MACE-MPA-0 (machine-learned potential) predicts that RuCoNiSi6 (I4mm) has a formation energy of -0.40 eV per atom.